* T-phase (P42/nmc) HfO2 (001) film with 6 layers of metal ions and vacuum on both sides, indexed using lattice constants 3.6 × 3.6 × 5.2 Å, double-sided O adsorption as peroxo species, +2 O per face per lateral cell of 25 Å²: r2SCAN+rVV10 (remark: not checked against measurements; it may have no barrier to the lower form; only metastable) average Bader charge on the cations of cation plane 1, counting from the surface of higher vacuum energy 2.60 e, average Bader charge on the cations of cation plane 2, counting from the surface of higher vacuum energy 2.66 e, average Bader charge on the cations of cation plane 3, counting from the surface of higher vacuum energy 2.67 e, average Bader charge on the cations of cation plane 4, counting from the surface of higher vacuum energy 2.67 e, average Bader charge on the cations of cation plane 5, counting from the surface of higher vacuum energy 2.67 e, average Bader charge on the cations of cation plane 6, counting from the surface of higher vacuum energy 2.64 e
* free-standing ZrO2 slab (parent phase: monoclinic P21/c, orientation: (100), cation layers: 6), 2×1 in-plane supercell, unpassivated: r2SCAN+rVV10 (remark: not checked against measurements) cation Bader charge averaged over cation layer 1 on both sides (layer 1 = outermost) 2.58 e, cation Bader charge averaged over cation layer 2 on both sides (layer 1 = outermost) 2.66 e, cation Bader charge averaged over cation layer 3 on both sides (layer 1 = outermost) 2.67 e
* unsupported 4-cation-layer (010) slab cleaved from ferroelectric o-Hf0.5Zr0.5O2 (Pca21), polar axis c, Hf and Zr in alternate planes, in-plane lattice relaxed, with areas as cut, bare: r2SCAN+rVV10 (remark: not checked against measurements) cation Bader charge averaged over cation layer 1 on both sides (layer 1 = outermost) 2.58 e, cation Bader charge averaged over cation layer 2 on both sides (layer 1 = outermost) 2.66 e